compound; case; functional; remark; energy change on moving the solute from its most stable bulk Cu site to the most stable segregation site (negative if bound) [eV]
C segregated to the Σ11 (113)[1-10] symmetric tilt GB in face-centred cubic Cu; solute coverage 1.18 atoms/nm²; r2SCAN; this method missed its lab check; -0.76